Computed values

NbTaTiN3 (C2/c) by PET-MAD-S 1.6 (machine-learned potential) => highest zone-centre vibration of the computed cell 584.9 cm⁻¹, energy relative to the Imm2 order -2.818 meV/atom